DFT results

the Bethe-Salpeter equation for an X-ray absorption spectrum (on r²SCAN's bands) predicts that monoclinic bismuth(III) arsenate (BiAsO₄) in P2₁/c (remark: at one of O's 4 sites) has a cross-section at the first peak of the O K edge by the Bethe-Salpeter equation of 2.16 Mb.

the Bethe-Salpeter equation for an X-ray absorption spectrum (on r²SCAN's bands) gives monoclinic bismuth orthoborate (BiBO₃) in P2₁/c (remark: at one of O's 3 sites) a cross-section at the first peak of the O K edge by the Bethe-Salpeter equation of 1.94 Mb.

the Bethe-Salpeter equation for an X-ray absorption spectrum (on r²SCAN's bands) gives calcite calcium carbonate in R3̄c a cross-section at the first peak of the O K edge by the Bethe-Salpeter equation of 1.87 Mb.

the Bethe-Salpeter equation for an X-ray absorption spectrum (on r²SCAN's bands) predicts that YZnPO in R-3m has a cross-section at the first peak of the O K edge by the Bethe-Salpeter equation of 1.61 Mb.

the Bethe-Salpeter equation for an X-ray absorption spectrum (on r²SCAN's bands) predicts that hexagonal calcia (CaO) in P6₃/mmc has a cross-section at the first peak of the O K edge by the Bethe-Salpeter equation of 2.09 Mb.

the Bethe-Salpeter equation for an X-ray absorption spectrum (on r²SCAN's bands) predicts that scheelite-type barium tungstate in I4₁/a has a cross-section at the first peak of the O K edge by the Bethe-Salpeter equation of 2.77 Mb.

the Bethe-Salpeter equation for an X-ray absorption spectrum (on r²SCAN's bands) gives Sr3Sc4O9 in R3 (remark: at one of O's 3 sites) a cross-section at the first peak of the O K edge by the Bethe-Salpeter equation of 1.45 Mb.

the Bethe-Salpeter equation for an X-ray absorption spectrum (on r²SCAN's bands) gives monoclinic rubidium tellurite (Rb₂TeO₃) in C2/m (remark: at one of O's 2 sites) a cross-section at the first peak of the O K edge by the Bethe-Salpeter equation of 2.75 Mb.